First-principles data

We ran rev-vdW-DF2//PBE0-D3(BJ) on the gas-phase reaction Cu(iPr-amd) → Cu + iPr-amd (iPr-amd: N,N'-diisopropylacetamidinate) (remark: not checked against measurements) and found that its reaction enthalpy at 298 K is 253.6 kJ/mol.
We ran PBE0-D3(BJ) on the gas-phase reaction Co(tmeda)Cl2 → CoCl2 + tmeda (tmeda: tetramethylethylenediamine) (remark: not checked against measurements) and found that its reaction enthalpy at 298 K is 211.0 kJ/mol and its reaction entropy at 298 K and 1 bar is 174 J/(mol K).
We ran r²SCAN-D4//PBE0-D3(BJ) on the gas-phase reaction Al(CH3CH(CH2)CH3)3 → Al(CH3CH(CH2)CH3)2 + CH3CH(CH2)CH3 (remark: not checked against measurements) and found that its reaction enthalpy at 298 K is 301.8 kJ/mol.
When the vapor-phase conversion of IrF$_{6}$ and AlH$_{3}$ into IrHF$_{5}$ and AlH$_{2}$F by exchange of ligands is calculated with ωB97M-V//ωB97X-D3(BJ) (remark: not checked against measurements; strong spin-orbit coupling is left out), the reaction enthalpy at 298 K is -203.9 kJ/mol, the Gibbs energy of reaction at 100 °C and 1 bar is -220.8 kJ/mol, the Gibbs energy of reaction at 200 °C and 1 bar is -224.8 kJ/mol, the Gibbs energy of reaction at 300 °C and 1 bar is -228.7 kJ/mol and the Gibbs energy of reaction at 400 °C and 1 bar is -232.6 kJ/mol.
When the gas-phase reaction CH3CH2NHCH3 → CH3CH2NH + CH3 is calculated with PBE0-D3(BJ) (remark: not checked against measurements), the reaction enthalpy at 298 K is 329.9 kJ/mol and the reaction entropy at 298 K and 1 bar is 162 J/(mol K).
When the gas-phase protolysis Ru(C2H5)Cp(CO)2 + HN(CH3)2 → Ru(N(CH3)2)Cp(CO)2 + C2H6 is calculated with ωB97M-V//ωB97X-D3(BJ) (remark: this method missed its lab check on transition metals' reaction enthalpies), the reaction enthalpy at 298 K is 17.7 kJ/mol, the Gibbs energy of reaction at 100 °C and 1 bar is 26.7 kJ/mol, the Gibbs energy of reaction at 200 °C and 1 bar is 29.2 kJ/mol, the Gibbs energy of reaction at 300 °C and 1 bar is 31.7 kJ/mol and the Gibbs energy of reaction at 400 °C and 1 bar is 34.2 kJ/mol.
When the gas-phase reaction SiCl3I → SiCl3 + I is calculated with PBE0-D3(BJ), the reaction enthalpy at 298 K is 292.5 kJ/mol and the reaction entropy at 298 K and 1 bar is 138 J/(mol K).
When the gas-phase reaction SiH2Br2 → SiBr2 + H2 is calculated with r²SCAN+rVV10//PBE0-D3(BJ) (remark: not checked against measurements), the reaction enthalpy at 298 K is 148.1 kJ/mol.
We ran PW6B95-D3(BJ)//ωB97X-D3(BJ) on the gas-phase protolysis WCl5 + HCOOH → W(HCOO)Cl4 + HCl (remark: the same calculation in ωB97M-V missed its lab check on transition metals' reaction enthalpies; strong spin-orbit coupling is left out) and found that its reaction enthalpy at 298 K is -17.8 kJ/mol.
When the gas-phase reaction TiI4 + HF → TiFI3 + HI is calculated with r²SCAN-D4//PBE0-D3(BJ) (remark: not checked against measurements), the reaction enthalpy at 298 K is -34.9 kJ/mol.
When the gas-phase reaction BH2(OEt) → BH3 + MeCHO is calculated with CCSD(T)//PBE0-D3(BJ) (remark: not checked against measurements), the reaction enthalpy at 298 K is 216.3 kJ/mol.
We ran r²SCAN-D4//PBE0-D3(BJ) on the gas-phase reaction NiCp2 → NiCp + Cp (remark: not checked against measurements) and found that its reaction enthalpy at 298 K is 372.4 kJ/mol.
We ran ωB97M-V//ωB97X-D3(BJ) on the gas-phase reaction Al(CH3CH(CH3)O)(CH3)2 + Si(NH2)(OSiH3)3 → Al(NHSi(OSiH3)3)(CH3)2 + CH3CH(CH3)OH (second reactant: a molecular model of an amino group on oxide; surface modeled: silicon oxynitride) (remark: not checked against measurements; the pair has a much lower bound form, so the molecule may stay on the site instead; the new group bends back onto the metal, which a surface may not allow) and found that its reaction enthalpy at 298 K is 27.0 kJ/mol, its Gibbs energy of reaction at 100 °C and 1 bar is 44.4 kJ/mol, its Gibbs energy of reaction at 200 °C and 1 bar is 48.0 kJ/mol, its Gibbs energy of reaction at 300 °C and 1 bar is 51.4 kJ/mol and its Gibbs energy of reaction at 400 °C and 1 bar is 54.7 kJ/mol.
We ran PBE0-D3(BJ)//ωB97X-D3(BJ) on the gas-phase reaction NH3 + Si(OH)(OSiH3)3 → H2O + Si(NH2)(OSiH3)3 (second reactant: a molecular model of a lone silanol; surface modeled: silica) (remark: not checked against measurements) and found that its reaction enthalpy at 298 K is 39.9 kJ/mol.
When the gas-phase reaction Al(Me-amd)Cl2 → Al(Me-amd)Cl + Cl (Me-amd: N,N'-dimethylacetamidinate) is calculated with r²SCAN-D4//PBE0-D3(BJ) (remark: not checked against measurements), the reaction enthalpy at 298 K is 509.7 kJ/mol.
We ran r²SCAN-D4//PBE0-D3(BJ) on the gas-phase reaction Li(OEt) → Li(OH) + C2H4 (remark: not checked against measurements) and found that its reaction enthalpy at 298 K is 66.7 kJ/mol.
We ran ωB97M-V//ωB97X-D3(BJ) on the gas-phase reaction Hf(CH3)2Cp2 + Si(NH2)4 → Hf(CH3)(NH2)Cp2 + Si(CH3)(NH2)3 (second reactant: a molecular model of an amino group; surface modeled: silicon nitride) (remark: not checked against measurements) and found that its reaction enthalpy at 298 K is -32.9 kJ/mol, its Gibbs energy of reaction at 100 °C and 1 bar is -40.5 kJ/mol, its Gibbs energy of reaction at 200 °C and 1 bar is -42.5 kJ/mol, its Gibbs energy of reaction at 300 °C and 1 bar is -44.5 kJ/mol and its Gibbs energy of reaction at 400 °C and 1 bar is -46.4 kJ/mol.
When the gas-phase abstraction NbH3Cp2 + H → NbH2Cp2 + H2 is calculated with r²SCAN-D4//ωB97X-D3(BJ) (remark: the same calculation in ωB97M-V missed its lab check on transition metals' reaction enthalpies), the reaction enthalpy at 298 K is -175.6 kJ/mol.
We ran CCSD(T)//PBE0-D3(BJ) on the gas-phase reaction InI3 + H2O → InI2(OH) + HI (remark: not checked against measurements) and found that its reaction enthalpy at 298 K is 112.1 kJ/mol.
We ran PW6B95-D3(BJ)//ωB97X-D3(BJ) on the gas-phase abstraction Ru(CH2CHCHCH2)(PhEt) + H → Ru(cyclo[C(CH2CH2)CHCHCHCHCH])(CH2CHCHCH2) + H2 (PhEt: ethylbenzene) (remark: the same calculation in ωB97M-V missed its lab check on transition metals' reaction enthalpies) and found that its reaction enthalpy at 298 K is -12.5 kJ/mol.
When the vapor-phase conversion of SiH(CH$_{3}$)$_{3}$ and Si$_{2}$H$_{6}$ into SiH$_{2}$(CH$_{3}$)$_{2}$ and CH$_{3}$SiH$_{2}$SiH$_{3}$ by exchange of ligands is calculated with r²SCAN-D4//ωB97X-D3(BJ) (remark: not checked against measurements), the reaction enthalpy at 298 K is 5.9 kJ/mol.
When the gas-phase reaction Ti(MeCp)(OiPr)3 → Ti(MeCp)(OH)(OiPr)2 + propene is calculated with PBE0-D3(BJ) (remark: not checked against measurements), the reaction enthalpy at 298 K is 82.5 kJ/mol and the reaction entropy at 298 K and 1 bar is 181 J/(mol K).
We ran r²SCAN+rVV10//PBE0-D3(BJ) on the gas-phase reaction Al(C2H5)2(acac) → Al(C2H5)2 + acac (acac: acetylacetonate) (remark: not checked against measurements) and found that its reaction enthalpy at 298 K is 568.2 kJ/mol.
When the gas-phase reaction AsH2(OtBu) → AsH + tBuOH is calculated with CCSD(T)//PBE0-D3(BJ) (remark: not checked against measurements), the reaction enthalpy at 298 K is 120.0 kJ/mol.